Computed values

When Be at an Ru site in a-Ru72B28 (site-averaged) is calculated with r2SCAN (remark: a learned potential made the glass), the Be magnetic moment is 0 μ_B and the shortest Be–X distance (X = any atom) is 2.15 Å.